Formula & Symmetry & Method & ΔE$_{f}$ [eV per atom] \\
\hline
ScCu3Al2 & P-3m1 & DFT-r2SCAN & -0.3 \\
cubic AuCl$_{6}$NaSn$_{2}$ & Pa-3, No. 205 & DFT-r2SCAN & -1.2 \\